Simulation summary

Crystal; Space group; Theory; Calculated Eg [eV]
triclinic AgCo2F6; P1, #1; r2SCAN+U; 0.96
tetragonal NaLi2GaP2; P-4m2, #115; HSE06; 1.61
Cs3Li2Hf2Cl13; C2; HSE06; 4.33
monoclinic KCoMn2O6; Cm, #8; r2SCAN+U; 2.54